Calculated properties

DFT-r2SCAN gives Ti<sub>8</sub>C<sub>3</sub>N<sub>4</sub> (C2/m) a shear modulus of 182 GPa and a Young's modulus of 441 GPa.
derived from diffusion Monte Carlo on cohesion (with LDA's fixed nodes) and from the RPA on formation and cohesion (on r²SCAN's orbitals) predicts that Ca<sub>2</sub>OI<sub>2</sub> (Ibam) has a shortfall of the RPA's cohesive energy of 0.21 eV per atom.
DFT-r2SCAN predicts that Ag<sub>3</sub>PS<sub>4</sub> (silver orthothiophosphate) (I-42m) has a density of 4.62 g/cm³, an energy above competing phases of 14 meV/atom and a cohesive energy of 3.23 eV/atom.
DFT-r2SCAN predicts that YRhGe<sub>2</sub> (Immm) has a shear modulus of 55 GPa and a Young's modulus of 143 GPa.